Simulation summary

Sr2ZnBN3 (P4/mmm) / r2SCAN meta-GGA / calculated band-gap energy 0.00 eV
LaCo4B (P6/mmm), spins ferromagnetic / HSE06 hybrid DFT (remark: doubtful: it includes the strain energy of another functional's geometry) / ΔEf -0.03 eV per atom
ZrCo2Al (Fm-3m), on the lattice of ZrCo2Ga / DFT (PBEsol) / elastic constant C12 133.7 GPa / elastic constant C44 96.70 GPa / maximum local spin moment 0.551 Bohr magnetons / Poisson's ratio (Voigt–Reuss–Hill average) 0.295 / polycrystalline longitudinal sound velocity 6.391 km s⁻¹ / aggregate shear-wave velocity VS 3.447 km s⁻¹
La2Mo2C3 (C2/m), -1.5% (100) biaxial strain / LAK (remark: doubtful: the average over energy may be far from the value at the Fermi level itself, and can even change the other way) / electronic DOS in a window of about ±0.2 eV centered on the Fermi energy 0.379 states/eV per atom
Zr2SOH2Br2 (Pm) / rev-vdW-DF2 / bulk modulus B0 44 GPa
SrAu2F12 (P-4m2) / SG4 / electron band mass 1.80 m₀
Na3SbO4 (I-43m) / SevenNet-l3i5+D3(BJ) (machine-learned potential) / min. optical phonon freq. at Γ (imag. as negative) -46.44 1/cm
HfPdNiAl (P-6m2) / HSE06 hybrid DFT / calculated band-gap energy 0.00 eV
SrZrIrAl (F-43m) / mTASK / electron band mass 0.27 m₀
SnMo2Se4Te2 (Cm) / r²SCAN+rVV10 / electronic DOS in a window of about ±0.2 eV centered on the Fermi energy 0.297 states/eV per atom
V2Nb2S5Se3 (Pm) / rev-vdW-DF2 / mean distance between the niobium site and the 6 closest atoms 2.511 Å
CdBe2S3 (Cc) / HSE06 hybrid DFT / mass density 3.617 g/cc / average nearest-neighbor distance 2.167 Å / a 6.322 Å / lattice parameter b 11.08 Å / c-axis lattice parameter 6.242 Å / cell angle beta (conventional cell) 107.9 deg